DFT results

r2SCAN predicts that trigonal Rb2Sc2In2O7 in P-31m has a calculated electronic band gap of 3.23 eV.
HSE06 gives hexagonal Ra3Sr3Sb2N2 in P63/mmc a calculated electronic band gap of 1.38 eV.
r2SCANh gives rhombohedral KLuO2 in R-3m (remark: without LO-TO splitting) a highest optical phonon frequency at Γ of 508 cm⁻¹.
r2SCAN+rVV10 predicts that hexagonal Co2AsTe2 in P63/mmc has a current spin polarization (I_maj − I_min)/(I_maj + I_min) of 0.00 %, a Fermi velocity (RMS average) of 4.54 10⁵ m/s, a minimum plasma frequency over all directions of 2.35 eV, an electron mean free path–resistivity product λρ_0 of 17.1 10⁻¹⁶ Ω m², a ρ_0λ along the optimal transport axis of 13.4 10⁻¹⁶ Ω m² and a resistivity–mean free path product along the least favorable axis of 39.2 10⁻¹⁶ Ω m².
Meep, on r2SCAN+rVV10 gives hexagonal Re3N in P-6m2 an extinction ratio of the wire-grid polariser at a wavelength of 365 nm of 52.8 dB and a wire-grid polarizer transmittance at 365 nm of 55 %.
r2SCAN+U predicts that monoclinic K2CrO3 in C2/c has a G-modulus of 28 GPa and an elastic modulus (E) of 73 GPa.
r2SCAN+rVV10 gives alpha-gallium germanium telluride a volume per atom of 27.7 Å3/atom.
isotropic Eliashberg theory in r2SCAN predicts that orthorhombic Nb4SnC2 in Cmcm has an isotropic Eliashberg T_c (r2SCAN) of 7.1 K.
r2SCAN, from the Fermi surface gives LiAg2Al in Fm-3m a ⟨ω_p⟩ of 8.57 eV.
evGW0 gives zinc-blende magnesium selenide in F-43m a calculated electronic band gap of 4.78 eV. In the lab, it shows a band gap of 4.05 eV (zinc blende, 300 K).
optB86b-vdW predicts that monoclinic hafnium triselenide (HfSe3) in P21/m has a magnetic moment per atom of 0.00 μ_B/atom.
r2SCAN predicts that orthorhombic calcium bismuth tantalate (CaBi2Ta2O9) in Cmc21 has a G-modulus of 67 GPa and an elastic modulus (E) of 159 GPa.
r2SCAN gives orthorhombic Fe5Ir(130) surface in Cmmm a surface energy σ of 2.65 J/m².
r2SCAN gives cubic Zr2Co6C(111) surface in Fm-3m a work function of 4.42 eV.
G₀W₀@r2SCAN predicts that B2S3 in P21/c has a calculated minimum direct gap minus fundamental gap from G0W0, excluding exciton binding of 0.46 eV.
HSE06 gives tetragonal tin(IV) fluoride (SnF4) in I4/mmm a calculated minimum vertical gap between the valence and conduction bands of 5.62 eV.